amorphous InGaZnO4 (cooled at 3 K/ps), O atom (bonded to 2 In and 1 Ga; 2.75 Å from the defect) at an O vacancy holding one H (charge -1; as H on metal; the missing O was bonded to 2 Ga and 1 Zn; nearest metals Ga at 1.6 Å, Zn at 1.7 Å, Ga at 2.1 Å, Ga at 3.1 Å and Zn at 3.5 Å) by HSE06 on r2SCAN geometries (remark: such values missed their lab check; a learned potential made the glass; it may ionize in a larger cell; metals trap two of the electrons, and in HSE06 such forms are almost never as stable as charge +1) => ¹⁷O quadrupole coupling C_Q (eQV_zz/h) 5.98 MHz
otherwise H-covered Si(001)-2×1, band of the Ge-Si stretch of SiH3 bonded to Ge (mixed with the motion of the slab's own bonds; one mode per cell) at the reacting site after the step Si2H6(g) → SiH3* + SiH3* (at neighbouring atoms of two dimers in one row (bare Si and bare Ge)), 2.4 nm² cell by DFT (PBEsol) (remark: the product may have lower forms; less sure, as it couples to atoms that were held) => wave number (harmonic) 341 cm-1
AlCl3 adsorbed on fluorinated monoclinic HfO2(-111), with 18.3 F per nm², coverage 0.76 per nm², intact by r2SCAN+rVV10 (remark: the surface is metastable, as it has a lower form; a bond of the surface opens) => deformation energy of the surface 1.64 eV, ΔE_def of the adsorbate 0.79 eV, interaction term of the adsorption energy, with adsorbate and surface in their deformed geometries -3.97 eV, nonlocal correlation contribution to the adsorption energy (dispersion) -0.29 eV, zero-point energy change upon adsorption (ΔZPE) 0.04 eV, highest-frequency harmonic mode of the adsorbate 627 cm-1
Σ7 (111) twist grain boundary in fcc Rh by r2SCAN meta-GGA (remark: not checked against measurements) => work of separation into two free surfaces 3.86 J m⁻²
Ta (Im-3m), randomly placed P atoms on Ta sites, 12.0 per 100 lattice sites by DFT (PBEsol) (remark: the lattice partly rebuilt itself on relaxing) => root-mean-square displacement of atoms from their ideal lattice positions 0.42 Å, largest principal strain against the perfect crystal at equal volume (in any cell, uncertain by up to 2 points) 2.5 %
RuSi (Pm-3m), randomly placed Ru atoms on Si sites, 2.8 per 100 lattice sites, or 6% of the Si sites by DFT (PBEsol) => crystal density 8.89 g/cm3, volumetric strain with respect to the ideal crystal with an equal number of sites (error bar of at least 0.5 percentage points) 0.6 %
amorphous indium-zinc oxide (5:1 In:Zn), O atom (bonded to 3 In and 1 Zn; 2.60 Å from the defect) at an O vacancy holding two H (charge 0; as two H on metals; the missing O was bonded to 4 In and 1 Zn; nearest metals Zn at 1.7 Å, In at 2.4 Å, In at 2.6 Å, In at 2.7 Å and In at 2.7 Å) by HSE06 on r2SCAN geometries (remark: such values missed their lab check; a learned potential made the glass) => ¹⁷O quadrupole coupling C_Q (eQV_zz/h) -2.16 MHz
amorphous SiO2 with 4.1 OH per nm², reaction butanal → C4H8O* (in which the surface's O-Si bond parts), 1.45 nm² cell, gas at 10 Pa by transition-state theory on rev-vdW-DF2//r2SCAN+rVV10 (remark: this method missed its lab check on sticking probabilities; one patch of a glass that a learned potential made; the slab has a lower form; with estimated vibrations) => Arrhenius Ea of the reaction from the adsorbed state at 250 °C 1.89 eV, common logarithm of the forward reaction rate coefficient (per second, from the adsorbed state) at 250 °C -6.2, log10 of the back-reaction rate constant in s⁻¹ at 250 °C -7.3, log10 of the reaction probability at 250 °C -14.3
gas-phase NH₃ activation by Pt(CH₃)₂(CO)₂ through oxidative addition to yield PtH(CH₃)₂(NH₂)(CO)₂ by transition-state theory with Eckart tunneling on CCSD(T)//ωB97X-D3(BJ) (remark: the same calculation in ωB97M-V missed its lab check on rates; may be far slower at low pressure; its basis overbinds saddles with such heavy atoms, so the barrier is probably too low) => log10 k at 100 °C (high-pressure limit, k in cm³ molecule⁻¹ s⁻¹) -50.8, log10 k at 200 °C (high-pressure limit, k in cm³ molecule⁻¹ s⁻¹) -43.0, log10 k at 300 °C (high-pressure limit, k in cm³ molecule⁻¹ s⁻¹) -37.8, log10 k at 400 °C (high-pressure limit, k in cm³ molecule⁻¹ s⁻¹) -34.1
RuH2(PF3)3 adsorbed on Ru(0001) by rev-vdW-DF2 (remark: some starts fell apart, so it may be short-lived) => minimum Ru-Ru bond length between adsorbate and surface 2.75 Å, smallest bond length between H of the adsorbate and Ru of the surface 1.94 Å, Ru–P bond length in the adsorbate 2.21 Å, max. F-P bond length (adsorbate) 1.58 Å, Ru–H bond length in the adsorbate 1.94 Å
a-TiO₂ with a surface OH coverage of 4.1 per nm², reaction O-H* + MoCl5 → O-MoCl4* + HCl, 1.46 nm² cell by r2SCAN+rVV10 (remark: not checked against measurements; one patch of a glass that a learned potential made) => adsorbed-product state energy with respect to the isolated reactants -1.82 eV, overall reaction energy, separated reactants to separated products -1.39 eV, ΔE_des (gaseous product) 0.44 eV
the reaction N2* → 2 N* on Mo(110) by harmonic transition-state theory on optB88-vdW//rev-vdW-DF2 (remark: the same calculation in rev-vdW-DF2 missed its lab check on barriers) => decadic logarithm of the forward rate coefficient in s⁻¹ at 200 °C 7.9, decadic logarithm of the forward rate coefficient in s⁻¹ at 300 °C 8.9, decadic logarithm of the forward rate coefficient in s⁻¹ at 400 °C 9.6, base-10 logarithm of the per-site reverse rate constant in s⁻¹ at 300 °C and unit coverages -9.3, reactive sticking coefficient at 300 °C (log10) 0.0
reaction Al(N(CH3)2)3* + ScCp2Cl* → Al(N(CH3)2)3Cl* + ScCp2* on Al/Sc-terminated Al3Sc(111) by RPBE//rev-vdW-DF2 (remark: this method puts whole depositions too far uphill) => reaction energy E_rxn, non-interacting separate adsorbates 0.75 eV
monoclinic (P21/c) HfO2 with Al on 6.25% of the cation sites, Y on 6.25% of the cation sites and compensating vacancies on 3.12% of the O sites, stress-free, one quasi-random Hf28Al2Y2O62 cell by DFT-LDA (remark: not checked against measurements) => one third of the trace of the optical dielectric tensor 4.79
bare NiSi(010), in the setting Pnma, whose b is the shortest axis, C atom (bonded to O and W, and to Ni of the surface; one of 2 alike) of intact adsorbed W(CO)6, coverage 0.89 per nm² by RPBE ΔSCF on r2SCAN+rVV10 geometries (remark: its lab check passed, but had no case like this; the thin slab distorts; the surface is metastable, as it has a lower form; a bond of the surface opens) => Fermi-referenced C 1s XPS binding energy calibrated to a single measured peak 285.66 eV
gas-phase reaction WOCl4(NH2Me) → WOCl4 + MeNH2 by r2SCAN-D4//PBE0-D3(BJ) (remark: this method missed its lab check) => bond dissociation enthalpy (BDE) at 298 K 98.5 kJ mol⁻¹
an N vacancy near the interface of Al2O3 on GaN(0001), 6.2 Å into the GaN from interface 2, the N face, (000-1), of GaN against Al2O3, at a site bonded to 4 Ga by TASK (remark: one site in one model; one charge is only metastable; the same calculation in HSE06 missed its lab check) => Et − Ev (+3/+2), GaN -0.08 eV, Et − Ev (+3/+1), GaN -0.16 eV, Et − Ev (+2/+1), GaN -0.24 eV
perovskite SrTiO₃ with 1 Y substituting for Ti and 1 H interstitial per 8 formula units, lowest arrangement found, stress-free, space group P1 by r2SCAN+rVV10 (remark: not checked against measurements) => largest deviation of O from its ideal lattice site 0.69 Å, mean bond distance around H 0.993 Å, d_min of H bonds 0.993 Å, H-site ECoN 1
a-InGaZnO (In:Ga:Zn = 10:1:1), Ga atom (neighbours O at 1.89, 1.91, 1.95, 1.95 and 1.99 Å; nearest metal In at 2.98 Å), defect-free, quenched sample 2 by r2SCAN meta-GGA (remark: not checked against measurements; a learned potential made the glass) => ΔEB(Ga 1s, initial state) with respect to the pristine-film Ga average 0.02 eV
the aqueous conversion of [MoO2(C3H5O3)(OH)(H2O)] (distorted octahedral, singlet, ligand bound by 1 alcohol O and 1 carboxyl O, protonated at carboxyl O) to [MoO2(C3H5O3)(OH)] (trigonal bipyramidal, singlet, ligand bound by 1 alcohol O and 1 carboxyl O, protonated at carboxyl O), balanced by liquid water; ligand, in any protonation state: L-lactate by r2SCAN-D4/SMD//B3LYP-D4 with no outer waters (remark: not checked against measurements) => ΔG° at 25 °C 0.6 kJ mol⁻¹
gas-phase dissociative ionization e⁻ + Rh(EtCp)(C2H4)2 → Rh(EtCp)(C2H4)⁺ + C2H4 + 2 e⁻ by ωB97M-V//ωB97X-D3(BJ) (remark: not checked against measurements) => 0 K thermochemical limit for the reaction 8.00 eV
gaseous Nb(SH)2, name: bis(sulfanyl)niobium by r2SCAN-D4//ωB97X-D3(BJ) (remark: not checked against measurements) => first vertical ionization energy 7.69 eV, adiabatic ionization energy 7.22 eV, EA (vertical) 0.92 eV
aqueous conversion of [Ce(NH3)(H2O)8]³⁺ (tricapped trigonal prismatic, doublet) to [Ce(NH3)(H2O)6]³⁺ (capped octahedral, doublet), balanced by liquid water by r2SCAN-D4/SMD//B3LYP-D4 with no outer waters (remark: not checked against measurements; Ce's f orbital was held fixed, which can move it by several kJ/mol) => ΔG° at 25 °C 13.1 kJ mol⁻¹
4H-SiC (P63mc), vacancy of Si, on the quasi-cubic site of Si, net spin 2 μB at charge -2 and 1 μB at charge -3 by DD-r2SCAN + one-dimensional multiphonon theory with HSE06 coupling (remark: from an extrapolated curve; such values missed their lab check badly, and real capture can be far faster) => σn(T = 300 K) for direct multiphonon capture of an electron at a defect of charge -2 5.9e-21 cm²
oxygen vacancy in W(110)/amorphous HfO₂/W(110) capacitor stack, 1.2 Å from the electrode's outer plane at interface 1, at a site bonded to 1 Hf + 3 W, 8.8×10¹³ per cm² by DFT (PBEsol) (remark: one site in one model; only its sign was checked against measurements) => electron barrier shift (positive for an increase in effective work function) 0.06 eV
O vacancy with added 2 F near the interface of orthorhombic Hf0.5Zr0.5O2(100) on amorphous SiO2, 0.7 Å into the orthorhombic Hf0.5Zr0.5O2 from interface 1 by HSE06 hybrid DFT (remark: one site in one model; shallow levels aren't counted) => stable charge across the gap of orthorhombic Hf0.5Zr0.5O2 0.00 e
SiBr₄ adspecies on the Si termination of C54 TiSi₂(111) by rev-vdW-DF2 (remark: this method missed its lab check on binding energies) => Gibbs adsorption energy within the harmonic approximation at 200 °C and 10 Pa 0.80 eV, Gibbs adsorption energy within the harmonic approximation at 300 °C and 10 Pa 1.05 eV, Gibbs adsorption energy within the harmonic approximation at 400 °C and 10 Pa 1.30 eV
manganese–hafnium neutral-atom pair in isolation, lowest electronic state found, relative to the separate atoms by scalar-relativistic PBE0 (remark: not checked against measurements; lacks spin-orbit coupling, which matters here) => interaction potential at an internuclear distance of 1 Å 118.9 eV, interaction potential at an internuclear distance of 1.1 Å 69.68 eV, interaction potential at an internuclear distance of 1.2 Å 40.49 eV, interaction potential at an internuclear distance of 1.3 Å 23.03 eV, interaction potential at an internuclear distance of 1.4 Å 12.81 eV, interaction potential at an internuclear distance of 1.5 Å 7.097 eV
iridium (Fm3̄m), N at an interstitial site, most stable site, N next to 4 Ir, N taken from N2 gas by PBEsol on rescaled r2SCAN geometries (remark: the same calculation in r2SCAN missed its lab check on heats of solution) => solution energy E_sol excluding zero-point energy 2.85 eV, ΔE_sol (with r2SCAN ZPE correction) 2.91 eV
monoclinic ZrO2 (P21/c), interstitial Li, in the lowest form on its migration path by HSE06 hybrid DFT (remark: a rival form or path lies close; not checked against measurements) => trace of the relaxation volume tensor for q = +1, EF at the VBM 2.7 Å³, relaxation volume at charge +1, Fermi level at the bottom of the conduction band 2.2 Å³
CH₃CH(a) → CH₃(a) + CH(a) at the Si-terminated Mo₃Si(110) surface by r2SCAN+rVV10//rev-vdW-DF2 (remark: not checked against measurements) => reaction energy E_rxn, non-interacting separate adsorbates 0.00 eV
paratellurite (tellurium dioxide), Mo incorporated on the Te sublattice by DD-RSH-CAM => shortest Mo–O separation, defect charge -2 1.88 Å, off-center distance of the Mo dopant, charge state -2 0.24 Å